Simulation summary

formula & space group & case & method & remark & result \\
\hline
the reaction RhCl(PF3)2* → RhCl(PF3)* + PF3* on Rh(111) precovered with 11.4 Al per nm² & - & 1.57 nm² cell & harmonic transition-state theory on RPBE//rev-vdW-DF2 & the surface itself rearranges; the layer rearranges into a lower form than its reference; an adsorbed state may be short-lived; it may split as it lands; counts from the reactant's rearranged layer; the top may be too high, as its layer is in a higher form than the reactant's; the search may have missed a lower arrangement of the layer; may be too fast, as any rise to the separated fragments isn't counted & log10 k$_{f}$(200 °C) in s⁻¹ 1.9; log10 k$_{f}$(300 °C) in s⁻¹ 3.9; log10 k$_{f}$(400 °C) in s⁻¹ 5.3 \\
Ru_2/m-HfO$_{2}$($\bar{1}$11) with 2.3 terminal OH/nm² and 2.3 bridging OH/nm² & - & lowest total energy among the structures sampled, no cluster-surface reaction & HSE06+D3(BJ)//r2SCAN+rVV10 & the same calculation in r2SCAN+rVV10 missed its lab check; rests on an intact structure that is metastable against reacting with the surface & energy released per atom on forming the adsorbed cluster from free gas-phase atoms (positive if exothermic) 2.62 eV \\
Ga(CH3)3/TiC(100) (clean surface) & - & molecular adsorption, coverage 0.82 nm⁻² & vdW-DF2 & at best metastable, as a reacted form is lower in r2SCAN+rVV10 & shortest bond from adsorbate Ga to surface C 2.33 Å \\
a-Ga-Zn-O (cation ratio Ga:Zn = 2:1) & - & Ga atom (bonded to 4 O; 3.13 Å from the defect) at interstitial H (charge +1; as a hydroxyl; nearest metals Ga at 2.4 Å, Zn at 2.5 Å, Ga at 2.6 Å, Ga at 3.0 Å and Ga at 3.1 Å) & HSE06 on r2SCAN geometries & such values missed their lab check; a learned potential made the glass & nuclear quadrupole coupling constant C_Q of ⁷¹Ga -9.1 MHz \\
CaF2(111) & - & reaction Ca* + CO(g) → Ca(CO)* at a top Ca atom (originally bonded to 7 F), 1.52 nm² cell & r2SCAN+rVV10 & not checked against measurements & energy change on ligand uptake -0.25 eV \\
transition structure for formation of NbHI$_{4}$ and SiI(CH$_{3}$)$_{3}$ via gas-phase ligand exchange of NbI$_{5}$ with SiH(CH$_{3}$)$_{3}$ & - & singlet PES & ωB97X-D3(BJ) & - & r_Nb–I (breaking bond) 2.87 Å; Nb–I Mayer BO (bond being broken) 0.77; r_Si–H (breaking bond) 1.80 Å; Si–H Mayer BO (bond being broken) 0.25; Nb-H distance (forming bond) 1.74 Å; Mayer bond order (MBO) of the Nb–H bond being formed 0.59 \\
MgZn7Se8 & F-43m & Ir on Mg's site, an ordered alloy & HSE06 hybrid DFT & a charge may not be stable & max. stable charge state q 2 e \\
initially bare Ir(111), after adsorbing 23.6 O per nm² & - & 0.76 nm² cell & r2SCAN+rVV10 & a rebuilt layer, which a real surface needn't reach; from a provisional projection; r2SCAN+rVV10's magnetism here may be an artefact & average back-bond ICOHP to Ir before surface modification (bonds that stay intact, surface Ir that receives 1 added O) -1.42 eV; final-state average ICOHP of the unbroken back bonds to Ir of surface Ir atoms having 1 added O neighbors -1.58 eV \\
TiAl & P4/mmm & L1₀, compressive loading along [001], remaining stress components relaxed to zero & r2SCAN meta-GGA & - & lowest vibrational frequency of a small supercell strained 8% in compression (rigid translations removed, imaginary shown as negative) 3.08 THz; lowest vibrational frequency of a small supercell strained 10% in compression (rigid translations removed, imaginary shown as negative) 1.61 THz \\
gas-phase dissociation Sc(iPr)Cl2⁺ (rearranged) → Sc(iPr)Cl⁺ + Cl & - & - & ωB97M-V//ωB97X-D3(BJ) & not checked against measurements & 0 K dissociation energy 3.15 eV \\
amorphous In-Zn oxide (In:Zn = 1:1) & - & O atom (bonded to 3 In and 1 Zn; 3.85 Å from the defect) at interstitial H (charge -1; as H on metal; nearest metals Zn at 1.6 Å, In at 2.0 Å, In at 2.7 Å, Zn at 2.7 Å and Zn at 2.8 Å) & r2SCAN meta-GGA & such values missed their lab check; a learned potential made the glass; usually not the lowest form at this charge; includes a lasting rearrangement of the glass & C_Q (e²qQ/h) of ¹⁷O -2.32 MHz; EFG asymmetry parameter η 0.24 \\
a-InGaZnO (In:Ga:Zn = 1:1:4) & - & Zn atom (bonded to 5 O; 3.85 Å from the defect) at an O vacancy holding one H (charge +1; as H on metal; the missing O was bonded to 1 Ga and 2 Zn; nearest metals Ga at 1.8 Å, Zn at 2.1 Å, Zn at 2.8 Å, Zn at 3.2 Å and Zn at 3.3 Å) & HSE06 on r2SCAN geometries & such values missed their lab check; a learned potential made the glass & C_Q(⁶⁷Zn) 16.5 MHz \\
Ga dangling bond (backed by two As and one O) with added SH near the interface of Al2O3 on cation-terminated In0.5Ga0.5As(001) & - & 0.3 Å from interface 2 on the In$_{0.5}$Ga$_{0.5}$As side, bottom cation-terminated In$_{0.5}$Ga$_{0.5}$As(001) surface in contact with Al$_{2}$O$_{3}$ & HISS & one site in one model; its depth differs with its charge; the site was built around H, so may be tight; a lower structure may be missing; the passivant also bonds to other atoms; not checked against measurements & binding energy (positive if bound) relative to a free SH radical, charge -1 before and after 2.84 eV \\
LaCl3(10-10) & - & ligand transfer Cl* + Sn(acac)2 → acac* + SnCl(acac), which hands acac to a top La atom (originally bonded to 8 Cl), 1.96 nm² cell & r2SCAN+rVV10 & - & zero-point correction to the activation barrier (from an intermediate) 0.00 eV; zero-point energy correction to the transition-state energy, relative to the separated reactants -0.01 eV; zero-point correction to the adsorption energy before reaction -0.01 eV; ΔE$_{ZPE}$ for the reaction, from isolated reactants to isolated products -0.01 eV \\
F⁻-mediated splitting of SiF$_{3}$-OSiH$_{3}$ (SiO$_{2}$ model cluster) at its Si–O bond under aqueous conditions & - & 1 further explicit water, etchant at 1 mol/L, associative path & ωB97M-V/C-PCM//B3LYP-D4 & this method missed its lab check; the change with temperature is unreliable; with so few waters the barrier may be far off & log10 of the reaction rate per bond in 1/s from the Eyring equation at 80 °C with 1 M etchant 1.7 \\
beta-Si$_{3}$N$_{4}$ & - & interstitial iridium atom (Ir$_\text{i}$), charge -2, spin 1/2, about C3h symmetry, nucleus: N with 3 Si at 1.73 to 1.75 Å, 5.42 Å from the atom with the most spin, mean of 6 alike & r2SCAN on HSE06 geometries & this charge is never the stable one; in a test radical the isotropic part was over 25% off the all-electron value & ¹⁴N Fermi contact hyperfine constant 0.90 MHz; ¹⁴N anisotropic hyperfine constant b (A∥ = a + 2b) 0.11 MHz \\